Calculated properties

ωB97M(2)//PBE0-D3(BJ) run on gas-phase reaction InBr3(NH2Me) → InBr3 + MeNH2 (remark: this method missed its lab check) finished: bond strength as the dissociation enthalpy at T = 298 K = 130.9 kJ mol⁻¹
PBE0-D3(BJ) run on gas-phase reaction Zr(MeCp)F3 → Zr(MeCp)F2 + F (remark: not checked against measurements) finished: bond strength as the dissociation enthalpy at T = 298 K = 611.8 kJ mol⁻¹, reaction entropy ΔSr (298 K, 1 bar) = 146 J/(mol K)